DFT results

At the SevenNet-0 (machine-learned potential) level, the neutral point defect V_Li in tetragonal AgCl2Li [I-42d, no. 122] (32-atom host supercell, chemical potentials taken from the elemental phases) shows a ΔE_f of 3.52 eV. At the PBEsol level, the tetragonal LaRh4Sn6 (001) surface [I-42m, no. 121] (9.6 Å slab) shows an electronic density of states near the Fermi level (within about 0.2 eV) of 0.522 states/eV per atom. At the HSE06 level, the orthorhombic NiSn2 (010) surface [Pnma, no. 62] (8.0 Å slab) (remark: doubtful: it includes the strain energy of another functional's geometry) shows a specific surface energy of 0.85 J/m2. According to PBEsol, a (10-10)-oriented surface of hexagonal TiSiO4 (titanium orthosilicate) [P6_3mc, no. 186] (4.8 Å slab) has an IP of 6.28 eV. At the PBEsol level, the orthorhombic As2PtRb2 (100) surface [Cmcm, no. 63] (6.6 Å slab) shows an IP of 1.43 eV. According to HSE12s+SOC, the (11-20) surface of InAl4N2P3 [R3m] (7.3 Å film) has a calculated direct gap E_g,dir of 1.929 eV. According to r²SCAN, Sn substituting for Si in NiSiP2 [P3m1] (25% Sn) has a lattice parameter a of 3.521 Å, a unit cell dimension c of 6.465 Å, an average bond length at the dopant site (4 nearest neighbors) of 2.489 Å and a relative change in volume per atom of 4.002 %. According to PBEsol, tetragonal AgGaMg2S4 [I-42m, no. 121] (remark: doubtful) has a hole eff. mass (directional harmonic avg.) of 2.033 m_e. At the PET-OMat-S (machine-learned potential) level, monoclinic Ag2CoCu3Ni6Sn4 [Cm, no. 8] shows a ΔE_f of 0.00 eV per atom. At the LDA level, orthorhombic Cl2O4PbSb2Sn [Amm2, no. 38] (remark: doubtful: it includes the strain energy of another functional's geometry) shows an energy of mixing ΔE_mix (reference states: PbSbO2Cl and SnSbO2Cl, both in space group Cmcm) of -0.293 meV per atom. At the PET-MAD-S 1.6 (machine-learned potential) level, orthorhombic Pd3PtW2 [Pmm2, no. 25] shows a lowest Γ-point phonon frequency excluding acoustic modes (imaginary reported as negative) of 65.98 cm⁻¹. At the r²SCAN level, the (100) surface of NbVN2 [Imm2] (7.1 Å film) (remark: doubtful: it includes the strain energy of another functional's geometry) shows a specific surface energy of 2.98 J/m2. According to r²SCAN, tetragonal GeInMg2Sr [I4mm, no. 107] has a lattice parameter a of 4.570 Å and a unit cell dimension c of 12.21 Å. At the r²SCAN level, the (11-20) surface of Al4P2AsSb [P3m1] (4.0 Å film) shows a specific surface energy of 0.60 J/m2. According to HSE06, the hexagonal AlC2PV4 (11-20) surface [P-6m2, no. 187] (4.4 Å slab) (remark: doubtful: it includes the strain energy of another functional's geometry) has a specific surface energy of 2.74 J/m2. At the r²SCAN level, the neutral point defect V_Au (site 2 of 2) in hexagonal Au6PdSn [P-6m2, no. 187] (24-atom host supercell, chemical potentials taken from the elemental phases) shows a ΔE_f of 0.36 eV. According to PET-OMAD-S (machine-learned potential), orthorhombic SnTi3 has a cell volume per atom of 17.3 Å^3/atom. According to r²SCAN, Nb substituting for Sb in Cu3SbS4 [Pmn21] (1 in 4) has a substitution energy E_sub of -2.82 eV. According to LDA, the (100) surface of MgYAl4 [Immm] (11.2 Å film) has an electronic density of states near the Fermi level (within about 0.2 eV) of 0.504 states/eV per atom. At the r²SCAN level, Hf4Zr2FeAs2 [Amm2] shows a theoretical density of 10.78 g/cm3, a ⟨d_NN⟩ of 2.719 Å, a lattice parameter a of 3.499 Å, a lattice parameter b of 12.95 Å, a unit cell dimension c of 7.493 Å and an average bond length from Zr to its 2 closest atoms of 2.555 Å. According to rVV10, Ga2TeS [C2/m] has a cell volume per atom of 27.6 Å^3/atom. According to PBEsol, W4AlSe8 [F-43m] has a ΔE_f of -0.50 eV per atom. According to LDA, TiS [P63/mmc] has an electronic density of states near the Fermi level (within about 0.4 eV) of 0.631 states/eV per atom. According to r²SCAN, the orthorhombic Al3HfNiRh2Zr2 (010) surface [Amm2, no. 38] (18.2 Å slab) has a specific surface energy of 2.16 J/m2. According to MACE-MPA-0 (machine-learned potential), orthorhombic Bi3O2SbSr8 [Amm2, no. 38] has a G_VRH of 25.37 GPa, a VRH-averaged elastic modulus E of 62.79 GPa, a max. Γ phonon freq. (computed cell) of 338.3 cm⁻¹, an energy of mixing ΔE_mix (reference states: Sr4Bi2O and Sr4Sb2O, both in space group I4/mmm) of 2.680 meV per atom, a polycrystalline Poisson's ratio ν (Hill average) of 0.238 and a longitudinal wave velocity of the polycrystalline aggregate of 3.651 km s⁻¹. At the r²SCAN level, tetragonal CuNb8Rh7 [I4/mmm, no. 139] (middle dopant pair) shows an electronic density of states near the Fermi level (within about 0.4 eV) of 0.823 states/eV per atom and a pairwise interaction energy ΔE_int (positive = repulsive) of -0.012 eV. According to LAK, a neutral Ge vacancy (site 4 of 4) in Sn3Ge4Si5 [P1] (24-atom cell) has an electronic density of states near the Fermi level (within about 0.4 eV) of 0.176 states/eV per atom. At the HSE06 level, the neutral point defect V_Sn (site 1 of 3) in trigonal Pb3SSe5Sn3 [P3m1, no. 156] (periodic cell with 36 atoms) shows a calculated largest gap near E_F of 0.422 eV. At the mBEEF level, tetragonal LaSeSn [I4/mmm, no. 139] (remark: doubtful: it includes the strain energy of another functional's geometry) shows a ΔE_f of -1.45 eV per atom. According to r²SCAN, a neutral Ti-on-Al antisite in Ti3Pd4Al [Pmma] (32-atom cell) has an electronic density of states near the Fermi level (within about 0.4 eV) of 0.790 states/eV per atom, a spin polarization near the Fermi level of 22.75 %, a total magnetic moment per cell of 11.22 μ_B and a maximum site-projected spin moment of 1.005 μ_B. At the optB86b-vdW level, a sheet of Mo4ReS8Se2 [Cm] (1 layer) (remark: doubtful: it includes the strain energy of another functional's geometry) shows a ΔE_f of -0.78 eV per atom. At the HSE06 level, the neutral point defect Au_Ca in orthorhombic AlAuCa [Pnma, no. 62] (24-atom host supercell, chemical potentials taken from the elemental phases) (remark: doubtful: it includes the strain energy of another functional's geometry) shows a ΔE_f of 1.31 eV.